Computed values

optB86b-vdW predicts that a parallel bilayer of WSi2N4 sliding from AbBcBbA BcCaCcB to AbBcBbA CaAbAaC stacking (under a vertical pressure of 4 GPa, sites lettered from the bottom, anions in capitals) (remark: the same calculation in r2SCAN+rVV10 missed its lab check) has a domain wall width w_shear (FK model) of 5.01 nm.

r2SCAN+rVV10 gives a bilayer of ZrSSe (S-Zr-Se from the bottom) on ZrSSe (Se-Zr-S from the bottom) sliding from AcB CaB to AcB AbC stacking (anion positions in capital letters, lowest atomic plane first) (remark: this method missed its lab check) a domain wall width w_shear (FK model) of 4.70 nm.

LDA predicts that a bilayer of SnSSe (Se-Sn-S from the bottom) on SnSSe (S-Sn-Se from the bottom) sliding from AbC AcB to AbC BaC stacking (anion positions in capital letters, lowest atomic plane first) (remark: the same calculation in r2SCAN+rVV10 missed its lab check) has a domain wall width w_shear (FK model) of 2.95 nm.